DFT results

Within transition-state theory on RPBE//r2SCAN+rVV10, the reaction Si-H* + AlMe2Cl → Si-AlMeCl* + CH4 (ligand exchange on a hydrogen-ended surface) on Si(100)-(2×1), with one H on each dimer atom (1.18 nm² cell) (remark: not checked against measurements) is found to have a log10 of the rate of crossing the barrier in s⁻¹ (from the gas at 1 Torr, per free site, 100 °C) of -18.6, a log10 of the rate of crossing the barrier in s⁻¹ (from the gas at 1 Torr, per free site, 200 °C) of -14.6, a log10 of the rate of crossing the barrier in s⁻¹ (from the gas at 1 Torr, per free site, 300 °C) of -12.0 and a log10 of the rate of crossing the barrier in s⁻¹ (from the gas at 1 Torr, per free site, 400 °C) of -10.1.

The reaction O-SiH(NMe2)2* + O3 → O-Si(NMe2)2(OOOH)* (oxidant's insertion; following O-H* + SiH(NMe2)3 → O-SiH(NMe2)2* + HNMe2; the grafted Si is bonded to one O of the surface) on alpha-cristobalite SiO$_{2}$ (101) surface, single silanol coverage 4.9 /nm² (1.63 nm² simulation cell) was studied in transition-state theory on RPBE//r2SCAN+rVV10 (remark: not checked against measurements; one determinant describes ozone poorly), where its log10 of the rate of crossing the barrier in s⁻¹ (from the gas at 1 Torr, per free site, 100 °C) equals 0.6, its log10 of the rate of crossing the barrier in s⁻¹ (from the gas at 1 Torr, per free site, 200 °C) equals 1.1, its log10 of the rate of crossing the barrier in s⁻¹ (from the gas at 1 Torr, per free site, 300 °C) equals 1.4 and its log10 of the rate of crossing the barrier in s⁻¹ (from the gas at 1 Torr, per free site, 400 °C) equals 1.7.